Computed values

pristine Ru(0001), reaction HfI4 → HfI4* (between the inhibitors) at a full inhibitor layer of bis(dimethylamino)dimethylsilane (bound by SiMe2(NMe2)2 → SiC6H17N2* + ½ H2; 1.9 per nm²), 1.57 nm² cell | r2SCAN+rVV10 (remark: not checked against measurements; the inhibitors move aside, over an unknown barrier; the top may be a constrained point on the way into the layer) | apparent barrier (transition state vs. separated reactants): -0.10 eV | reaction barrier from the adsorbed state: 0.40 eV
amorphous Ta2O5 with 4.7 OH per 100 Å² of surface, reaction O-H* + Hf(MeCp)2Me(OMe) → O-Hf(MeCp)2Me* + MeOH (Hf(MeCp)2Me(OMe) = methoxo(methyl)bis(methylcyclopentadienyl)hafnium), 1.27 nm² cell | r2SCAN+rVV10 (remark: this method missed its lab check on barriers; one patch of a glass that a learned potential made; the slab has a lower form) | apparent barrier (transition state vs. separated reactants): -1.19 eV
amorphous SiO2 with 4.1 OH per 100 Å² of surface, reaction [CHO2]* + HfCl4 → Cl* + [CHO2]HfCl3 at a full inhibitor layer of HCOOH (bound by HCOOH + OH* → CHO2* + H2O; 4.1 per nm²), less one molecule per cell,, 1.45 nm² cell | ωB97M-V//r2SCAN+rVV10 (remark: not checked against measurements; an unconfirmed saddle; one patch of a glass that a learned potential made; the slab has a lower form) | apparent barrier (transition state vs. separated reactants): -0.48 eV | reaction barrier from the adsorbed state: 0.76 eV
amorphous HfO2 with 6.7 OH per 100 Å² of surface, reaction [C6H13S]* + HfCl4 → Cl* + [C6H13S]HfCl3 at a full inhibitor layer of hexanethiol (bound by HexSH + OH* → C6H13S* + H2O; 4.2 per nm²), less one molecule per cell,, 1.19 nm² cell | ωB97M-V//r2SCAN+rVV10 (remark: not checked against measurements; a lower path may exist; from a constrained structure, not a true saddle; one patch of a glass that a learned potential made; the products lie above the transition state; the top may be a constrained point on the way into the layer) | apparent barrier (transition state vs. separated reactants): -0.72 eV
amorphous Si3N4, surface groups: 4.3 NH2/nm² + 4.3 NH/nm², reaction N-H* + Ru(tmm)(CO)3 → N-Ru(CO)3(tmm·H)* (Ru(tmm)(CO)3 = tricarbonyl(trimethylenemethane)ruthenium) at a full inhibitor layer of butylamine (bound by BuNH2 → C4H11N*; 1.7 per nm²), 1.16 nm² cell | rev-vdW-DF2//r2SCAN+rVV10 (remark: not checked against measurements; a higher saddle may lie on the way; an unconfirmed saddle; its edge-sharing tetrahedra may be unusually reactive; one patch of a glass that a learned potential made; the slab has a lower form) | apparent barrier (transition state vs. separated reactants): 0.61 eV | reaction barrier from the adsorbed state: 1.29 eV | ΔE_TS = E_TS(with inhibitor) − E_TS(without inhibitor), best site on each surface: 0.23 eV
pristine Cu(111), reaction Hf(NMe2)4 → C8H23HfN4* + H* (by C-H scission; Hf(NMe2)4 = tetrakis(dimethylamido)hafnium) at a full inhibitor layer of butanethiol (bound by BuSH → C4H9S* + ½ H2; 6.1 per nm²), 1.48 nm² cell | rev-vdW-DF2//r2SCAN+rVV10 (remark: not checked against measurements; a surface atom is drawn up, over an unknown barrier; from a constrained structure, not a true saddle) | apparent barrier (transition state vs. separated reactants): 3.49 eV | reaction barrier from the adsorbed state: 3.93 eV
amorphous Al2O3 with 7.2 OH per nm², reaction O-H* + SiH3Me → O-SiH2Me* + H2 (SiH3Me = methylsilane), 1.11 nm² cell | r2SCAN+rVV10 (remark: this method missed its lab check on barriers; a higher saddle may lie on the way; one patch of a glass that a learned potential made; other bonds change too; the slab has a lower form) | apparent barrier (transition state vs. separated reactants): 0.16 eV
pristine W(110), reaction Hf(NMe2)4 → C8H23HfN4* + H* (by C-H scission; Hf(NMe2)4 = tetrakis(dimethylamido)hafnium) at a full inhibitor layer of benzenethiol (bound by PhSH → C6H5* + S* + ½ H2; 2.0 per nm²), 1.48 nm² cell | rev-vdW-DF2//r2SCAN+rVV10 (remark: not checked against measurements; an unconfirmed saddle) | apparent barrier (transition state vs. separated reactants): -0.25 eV | reaction barrier from the adsorbed state: 0.61 eV | ΔE_TS = E_TS(with inhibitor) − E_TS(without inhibitor), best site on each surface: 2.79 eV
a-SiOₓ (x = 1.5, Si44O66 model), reaction Si-Si + NH3 → Si-NH2 + H-Si of one molecule with one Si-Si bond, mean over 3 typical bonds | rev-vdW-DF2 on r2SCAN+rVV10 geometries (remark: barely checked against measurements; the glass is a bond-switching model; probably about 0.2 eV too low, to judge by coupled cluster on molecules; many such bonds gave no path) | reaction barrier measured from the free molecule and the empty glass: 2.52 eV
clean (100)-oriented TiN surface, reaction [C6H5N]H* + Ru(EtCp)(dmpd) → [C6H5N]Ru(EtCp)* + Hdmpd (Ru(EtCp)(dmpd) = (2,4-dimethylpentadienyl)(ethylcyclopentadienyl)ruthenium) at a full inhibitor layer of aniline (bound by aniline → C6H6N* + ½ H2; 4.5 per nm²), less one molecule per cell,, 1.78 nm² cell | optB88-vdW//r2SCAN+rVV10 (remark: not checked against measurements; from a constrained structure, not a true saddle) | apparent barrier (transition state vs. separated reactants): 3.86 eV
glassy ZrO2, reaction Zr-O + H2 → Zr-H + H-O of one molecule with one Zr-O bond, at one 2.02 Å bond picked as typical, with the attacked Zr bonded to 7 O, and the leaving O to 3 Zr at angles of 107° and 145° to the bond | r2SCAN+rVV10 (remark: barely checked against measurements; a learned potential made the glass; other bonds change too; probably about 0.2 eV too low, to judge by coupled cluster on molecules; the search is unsure in glasses with a metal; the attacked bond doesn't fully break) | reaction barrier measured from the free molecule and the empty glass: 2.23 eV
bare C54-TiSi2(001), reaction Hf(NMe2)4 → C8H23HfN4* + H* (by C-H scission; Hf(NMe2)4 = tetrakis(dimethylamido)hafnium) at a full inhibitor layer of aniline (bound by aniline → C6H6N* + H*; 4.5 per nm²), 1.57 nm² cell | r2SCAN+rVV10 (remark: not checked against measurements; a higher saddle may lie on the way; the inhibitors move aside, over an unknown barrier; the slab has a lower form) | apparent barrier (transition state vs. separated reactants): 2.12 eV | reaction barrier from the adsorbed state: 2.76 eV | ΔE_TS = E_TS(with inhibitor) − E_TS(without inhibitor), best site on each surface: 4.58 eV
bare Mo(110), reaction [C4H7O]* + Mo(NtBu)2(NMe2)2 → NMe2* + [C4H7O]Mo(NtBu)2(NMe2)* (Mo(NtBu)2(NMe2)2 = bis(tert-butylimido)bis(dimethylamido)molybdenum) at a full inhibitor layer of butanal (bound by butanal → C4H7O* + ½ H2; 5.9 per nm²), 1.54 nm² cell | r2SCAN+rVV10 (remark: not checked against measurements; a structure isn't fully relaxed; from a constrained structure, not a true saddle) | apparent barrier (transition state vs. separated reactants): 5.51 eV | reaction barrier from the adsorbed state: 6.20 eV
Si(100)-(2×1), with one H on each dimer atom, reaction Si-H* + Hf(MeCp)2Me2 → Si-Me* + HfH(MeCp)2Me (Hf(MeCp)2Me2 = dimethylbis(methylcyclopentadienyl)hafnium), 1.18 nm² cell | r2SCAN+rVV10 (remark: this method missed its lab check on barriers) | apparent barrier (transition state vs. separated reactants): 0.58 eV